[HSE06] trigonal LN, substitutional rhodium on the lithium site (Rh_Li) (remark: this charge state isn't settled): shortest Rh–O bond length, q = -2 = 2.01 Å, displacement of Rh from the lattice site in charge state -2 = 0.97 Å
[HSE06] o-hafnium dioxide (Pca2_1), substitutional rhodium on the hafnium site (Rh_Hf): shortest Rh–O bond length, q = +3 = 1.82 Å, displacement of Rh from the lattice site in charge state +3 = 0.33 Å, shortest Rh–O bond length, q = +1 = 1.81 Å, displacement of Rh from the lattice site in charge state +1 = 0.32 Å, shortest Rh–O bond length, q = 0 = 1.94 Å, displacement of Rh from the lattice site in charge state 0 = 0.27 Å